Calculated properties

- PdAl31Bi16P16 (C2): r2SCAN+rVV10 modulus of rigidity 33 GPa, modulus of elasticity in tension 85 GPa
- GaSe2 (C2/m): r2SCAN+rVV10 modulus of rigidity 20 GPa, modulus of elasticity in tension 50 GPa
- CuCoZr2Ge2 (P21/m): r2SCAN modulus of rigidity 78 GPa, modulus of elasticity in tension 199 GPa
- Nb2SmN4 (Cmcm): r2SCAN modulus of rigidity 151 GPa, modulus of elasticity in tension 377 GPa